Computed values

compound	space group	system	theory	remark	conduction-band effective mass [m0]
Pb5CdSeTe5	P3m1	with the lattice vectors of Pb5ZnSeTe5	HSE06	-	0.19
cubic CaSiO3 perovskite	Pm-3m	-2.25% biaxial strain in the (001) plane	TPSS	-	0.41
ordered Zr0.5Ti0.5O2	P-421m	[001] axis strained uniaxially by -1%	PBEsol	doubtful	1.16
LaAlTiO5	C2/c	-	PBEsol	doubtful	3.00
ZnGa2SnO6	R3	[11-20] axis strained uniaxially by +2%	PBEsol	-	0.20
Sr2Ca2Sb2Se	I4/mmm	-	GLLB-SC	-	0.34
HfSn2SiO8	Pmmn	-	r2SCAN-L	-	0.32
C16H48Ge4In2P2	P-1	-	r2SCAN+rVV10	-	0.49
Zn2Ga2S2Se3	P-3m1	-	SCAN+rVV10	-	0.14
C8H10P2	P21/c	at 1 GPa	r2SCAN+D3(BJ)-ATM	doubtful	1.66
HMnOI	Cmc21	-	PBEsol	-	0.34
Ca2Ge4Se3S3	P2/m	on the lattice of Ca2Sn4Se3S3	LDA	-	0.21
Al7As4Sb3	R3	-	r2SCAN	-	0.33
SrAg2Te2	P-3m1	-	r2SCAN	-	0.14
ZrS3 (zirconium trisulfide)	P21/m	[001] axis strained uniaxially by -2.25%	HSE06+D3	doubtful: two programs disagree under rev-vdW-DF2	0.74
β-lead monoxide	-	[001] axis strained uniaxially by -1.6%	LDA	-	0.38
Mg4CdZnS6	P2/m	8 GPa	optB86b-vdW	-	0.31
Pb2Cd2S3Te	P4mm	-	HLE17	-	0.49
GaSbSe	Cm	4 GPa	HSE06	-	0.48
Mg3Nb2S8	C2/m	-	r2SCAN-L	-	2.21
Ge2H6O2S	Cmcm	[010] axis strained uniaxially by -2.25%	MS0	-	0.80
MgCd2Te3	Cc	[010] axis strained uniaxially by +1%	EV93	-	0.15
Sr3Bi2S4Te2	R-3m	-	r2SCAN+D4	-	0.22
NaLiPb2S3	Cm	-	r2SCAN	-	0.40
C2HgN2Se2	P21/c	[010] axis strained uniaxially by -3%	rVV10	-	0.95
AsSI (arsenic sulfoiodide)	P-1	-	vdW-DF	-	0.51
Al3GaP4S12Se4	P1	(001) biaxial strain, ε_∥ = +1%, ε_⊥ = 0	PBEsol	-	0.76
orthorhombic copper cadmium germanium sulfide	-	[001] axis strained uniaxially by +0.8%	PBEsol	-	0.10
Al2Te2S3	C2/m	-	HSE06+D3	doubtful	0.56
chloranil (C6Cl4O2)	-	(001)-plane biaxial strain: +0.75%	HSE06+D3	doubtful	4.69
YMoN3	Ama2	-	rSCAN	doubtful	0.69
Sr2TiPtO6	I4/m	-	WC	doubtful	0.39